Calculated properties

Task: estimate the rigid-ion Morse (force field) result for SnTiO4 (space group Cmmm, #65).
Answer: volume 11 Å³ per atom